r²SCAN+rVV10 with HSE06 band edges run on film of V(100) (Im3̄m) on Sr₄P₂O(001) (I4/mmm) (remark: this method failed a lab check: a barrier's change between two metals on one substrate) finished: electron barrier = -0.123 eV, hole barrier = 2.03 eV
r²SCAN+rVV10 with HSE06 band edges run on film of Ir(110) (Fm3̄m) on Sc₂Si₂O₇(110) (C2/m) (remark: this method failed a lab check: a barrier's change between two metals on one substrate) finished: electron barrier = 2.35 eV, hole barrier = 4.03 eV
r²SCAN+rVV10 with HSE06 band edges run on film of PtTe₂(0001) (P3̄m1) on LaAsTe(100) (Pnma) (remark: this method failed a lab check: a barrier's change between two metals on one substrate) finished: electron barrier = 0.438 eV
r²SCAN+rVV10 with HSE06 band edges run on film of Pt(111) (Fm3̄m) on ZnO₂H₂(010) (P2₁2₁2₁) (remark: this method failed a lab check: a barrier's change between two metals on one substrate) finished: electron barrier = 1.90 eV, hole barrier = 3.03 eV
r²SCAN+rVV10 with HSE06 band edges run on Fm-3m Au(110) on P4/nmm AcOBr(001), fit 2 (remark: this method failed a lab check: a barrier's change between two metals on one substrate) finished: electron barrier = 2.42 eV, hole barrier = 2.76 eV
r²SCAN+rVV10 with HSE06 band edges run on film of LaNi₂(111) (Fd3̄m) on InSb(110) (F4̄3m), lattice match 2 (remark: this method failed a lab check: a barrier's change between two metals on one substrate) finished: electron barrier = -0.101 eV, hole barrier = 0.190 eV
r²SCAN+rVV10 with HSE06 band edges run on Pm-3m ThTe(110) on C2/c GdNbO4(010) (remark: this method failed a lab check: a barrier's change between two metals on one substrate; 4f levels left out) finished: electron barrier = 0.498 eV, hole barrier = 4.69 eV
r²SCAN+rVV10 with HSE06 band edges run on ML WSe₂ contacted by Ti(101̄0) (remark: the sheet didn't stay whole; this method failed a lab check: a barrier's change between two contacts, against spectra) finished: electron barrier = 0.873 eV, hole barrier = 0.876 eV
r²SCAN+rVV10 with HSE06 band edges run on film of In(101) (I4/mmm) on Se(101̄0) (P3₁21) (remark: this method failed a lab check: a barrier's change between two metals on one substrate) finished: electron barrier = 1.23 eV, hole barrier = 0.349 eV
r²SCAN+rVV10 with HSE06 band edges run on film of YCu₅(112̄1) (P6/mmm) on BP(110) (F4̄3m) (remark: this method failed a lab check: a barrier's change between two metals on one substrate) finished: electron barrier = 1.38 eV, hole barrier = 0.566 eV
r²SCAN+rVV10 with HSE06 band edges run on monolayer GaSe on WSi2(110) (remark: this method failed a lab check: a barrier's change between two contacts, against spectra) finished: electron barrier = 0.680 eV, hole barrier = 2.31 eV
r²SCAN with HSE06 band edges run on AlGaAs₂(110) covered by MoSi₂ (remark: this method failed a lab check: a barrier's change between two contacts on one III–V crystal; this method failed a lab check: a barrier's change between two nitrides or other such compounds on Si or Ge) finished: electron barrier = 0.872 eV, hole barrier = 0.867 eV
r²SCAN+rVV10 with HSE06 band edges run on film of Zr₅Al₃C(101̄0) (P6₃/mcm) on SnO(001) (P4/nmm) (remark: this method failed a lab check: a barrier's change between two metals on one substrate) finished: electron barrier = -0.0528 eV, hole barrier = 0.295 eV
r²SCAN+rVV10 with HSE06 band edges run on SrO(001) (rock salt type) with a Pd(111) overlayer finished: electron barrier = 2.97 eV
r²SCAN+rVV10 with HSE06 band edges run on SnO₂(110) (rutile type) with an Ir(111) overlayer finished: electron barrier = 0.258 eV
r²SCAN+rVV10 with HSE06 band edges run on film of TiTe₂(0001) (P3̄m1) on KCl(100) (Fm3̄m) (remark: this method failed a lab check: a barrier's change between two metals on one substrate) finished: electron barrier = 4.03 eV, hole barrier = 2.56 eV
r²SCAN with HSE06 band edges run on HfSi on Si(001), with segregated W (remark: this method failed a lab check: a barrier's change on adding atoms) finished: electron barrier = 0.449 eV, hole barrier = 0.670 eV
r²SCAN+rVV10 with HSE06 band edges run on Fm-3m LaBi(100) on Pm-3m BaSnO3(100) (remark: this method failed a lab check: a barrier's change between two metals on one substrate) finished: electron barrier = -0.416 eV, hole barrier = 3.00 eV
r²SCAN+rVV10 with HSE06 band edges run on monolayer SnSe2 on Al(100) (remark: the sheet didn't stay whole; this method failed a lab check: a barrier's change between two contacts, against spectra) finished: electron barrier = 0.0699 eV, hole barrier = 1.37 eV
r²SCAN with HSE06 band edges run on CdZnTe₂(001) covered by Fe₃Si (remark: this method failed a lab check: a barrier's change between two contacts on one III–V crystal; this method failed a lab check: a barrier's change between two nitrides or other such compounds on Si or Ge) finished: electron barrier = 0.497 eV, hole barrier = 0.979 eV
r²SCAN+rVV10 with HSE06 band edges run on film of ScPd₃(111) (Pm3̄m) on HfO₂(111) (Fm3̄m) (remark: this method failed a lab check: a barrier's change between two metals on one substrate) finished: electron barrier = 1.60 eV, hole barrier = 3.84 eV
r²SCAN+rVV10 with HSE06 band edges run on film of CuSe₂(010) (Pnnm) on InF₃(011̄2) (R3̄c) (remark: this method failed a lab check: a barrier's change between two metals on one substrate) finished: electron barrier = 1.23 eV, hole barrier = 5.21 eV
r²SCAN+rVV10 with HSE06 band edges run on film of Ag(100) (Fm3̄m) on BaMoO₄(001) (I4₁/a) (remark: this method failed a lab check: a barrier's change between two metals on one substrate) finished: electron barrier = 1.10 eV, hole barrier = 4.42 eV
r²SCAN+rVV10 with HSE06 band edges run on film of Hf₃Si₂(110) (P4/mbm) on Ca₂Si(001) (Pnma) (remark: this method failed a lab check: a barrier's change between two metals on one substrate) finished: electron barrier = 0.498 eV, hole barrier = 0.179 eV
r²SCAN+rVV10 with HSE06 band edges run on film of YSe(100) (Fm3̄m) on SiO₂(100) (P4₁2₁2) (remark: this method failed a lab check: a barrier's change between two metals on one substrate) finished: electron barrier = 2.52 eV, hole barrier = 5.04 eV
r²SCAN+rVV10 with HSE06 band edges run on Im-3m Nb(111) on R-3 MnTiO3(0001) (remark: this method failed a lab check: a barrier's change between two metals on one substrate) finished: electron barrier = 0.720 eV, hole barrier = 2.64 eV
r²SCAN+rVV10 with HSE06 band edges run on P63/mmc Cd(0001) on I-42d AgInS2(103) (remark: this method failed a lab check: a barrier's change between two metals on one substrate) finished: electron barrier = 0.468 eV, hole barrier = 0.986 eV
r²SCAN+rVV10 with HSE06 band edges run on ML PtSe₂ contacted by TiTe₂ (remark: this method failed a lab check: a barrier's change between two contacts, against spectra) finished: electron barrier = 0.885 eV, hole barrier = 0.856 eV
r²SCAN+rVV10 with HSE06 band edges run on ML PdSe₂ contacted by Nb(110) (remark: the sheet didn't stay whole; this method failed a lab check: a barrier's change between two contacts, against spectra) finished: electron barrier = 1.01 eV, hole barrier = 1.23 eV
r²SCAN+rVV10 with HSE06 band edges run on P63/mmc Er(10-10) on Fd-3m ZnAl2O4(100) (remark: this method failed a lab check: a barrier's change between two metals on one substrate; 4f levels left out) finished: electron barrier = 1.26 eV, hole barrier = 4.78 eV
r²SCAN+rVV10 with HSE06 band edges run on MgO(001) (rock salt type) with a Pt(001) overlayer finished: electron barrier = 4.20 eV
r²SCAN+rVV10 with HSE06 band edges run on film of Al(110) (Fm3̄m) on V₂MoO₈(010) (Cmm2) (remark: this method failed a lab check: a barrier's change between two metals on one substrate) finished: electron barrier = -0.188 eV, hole barrier = 2.14 eV